## (10$\bar{1}$0)-oriented HfNb$_{2}$Zr$_{3}$C$_{3}$N$_{3}$ surface in P31m, no. 157, 14.3 Å thick
PBE results
surface formation energy: 2.8 J/m²

## ordered K$_{0.5}$Li$_{0.5}$TaO$_{3}$ in R3, no. 146, Sr$_\text{K}$, substituted fraction x = 1/4
PBEsol results
remark: doubtful
substitutional energy: -1.9 eV